First-principles data

crystal; symmetry; system; method; computed E_gap [eV]
NbTaTi2N4; No. 139; (100) slab, thickness t = 6.5 Å; HSE06; 0.00
MgCe2Ni2; P4/mbm; (100) surface, 3.7 Å film; PBEsol+SOC; 0.00